Computed values

compound & symmetry & functional & remark & result \\
\hline
Pb7Se8Sn & Fm-3m & MACE-MPA-0 (machine-learned potential) & - & longitudinal wave speed cL in a polycrystal 3.087 km/s; aggregate shear-wave velocity VS 1.683 km/s; elastic-constant Debye temperature TD 180.0 K \\
Ga2GeN & P63/mmc & vdW-DF2 & doubtful: it includes the strain energy of another functional's geometry & heat of formation 0.40 eV per atom \\